Computed values

AuMo2C in #194 (at the lattice parameters of Nb2AuC) was studied in DFT-r2SCAN, where its room-temperature resistivity equals 61.6 μΩ-cm.